DFT results

Formula	Space group	System	Theory	Remark	Calculated band gap [eV]
Nb3PtN (niobium platinum nitride)	Pmmm	-	HSE06 hybrid DFT	-	0.00
Ti2RuAl	Immm	-	HSE06 hybrid DFT	-	0.00
ordered Sn0.125Si0.875	Cm	-1.6% (001) biaxial strain	r2SCAN meta-GGA	-	0.25
Sr2Au4ZnAgAl4	C2/m	pressurized to 2 GPa	HSE06 hybrid DFT	-	0.00
Ag5BiF8 (silver bismuth fluoride)	C2/m	-	M06-SX	-	3.66
CdZn3STe3	R3m	-	DFT-LDA	-	0.63
LaBr2 (lanthanum bromide)	R3m	ε_biax = +2.4% in the (0001) plane, all other strains zero	HSE06+D3(BJ)	-	0.00
Ta-Pt compound TaPt8	I4/mmm	uniaxial [100] strain of +1.6%	HSE06 hybrid DFT	-	0.00
Ba3SrTa2O9 (barium strontium tantalum oxide)	P-3m1	-	HSE06 hybrid DFT	-	4.97
KRbCrH5 (potassium rubidium chromium hydride)	Pmmm	-	DFT-LDA	not the ground state	0.66
Cu2MnZrSe4 (copper manganese zirconium selenide)	Fmm2	-	DFT (PBEsol)	-	0.89
Heusler FeCo2In	Fm-3m	-	HSE06 hybrid DFT	-	0.00
Be2Cl3I	Cm	-	DFT-LDA	-	5.01
Sn3SeS5	R3	uniaxial [11-20] strain of -1.5%	HSE06+D3(BJ)	-	1.91
YAgSe2 (yttrium silver selenide)	P-421m	-	SCAN+rVV10	-	1.28
Zr-V-Ru compound ZrV2Ru3	P4/mmm	-	WC	-	0.00
ZnBiO2I	I4mm	-	DD-r²SCANH	-	2.91
Ta-Pt compound TaPt2	Immm	pressurized to 6 GPa	HSEsol	-	0.00
Na2MgZrTe4 (sodium magnesium zirconium telluride)	P2/m	-	HISS	-	0.97
cubic perovskite CaZrO3	-	-	r²SCAN50	-	8.37
K2SnSeTe	P21/m	-	HISS	-	1.35
Hf2TiN (hafnium titanium nitride)	P63/mmc	-	OFR2	-	0.00
TlLaTe2	R3m	on the lattice of KLaTe2	PBE0	-	2.26
Pb2O3	P21/c	-	LAK	-	1.47
AgMgRhH6	F-43m	on the lattice of NaMgRhH6	HSE06 hybrid DFT	-	3.11
ordered Ba0.5Sr0.5Te	P4/mmm	-	MGGAC	-	2.46
Nb-Pt-Ni compound Nb2PtNi	P4/mmm	-	HSEsol+SOC	-	0.00
V-Ni compound VNi2	Cmcm	-	r2SCAN meta-GGA	-	0.00
Ga2Se2Te	I41md	uniaxial [001] strain of -1%	r2SCAN meta-GGA	-	2.10
PtClBr3	Cc	-	r2SCAN meta-GGA	-	1.20
Pd-Au-In compound Pd4AuIn	C2/m	pressurized to 12 GPa	WC	-	0.00
Ga3AlN2P2	R3m	-	DFT (PBEsol)	-	0.00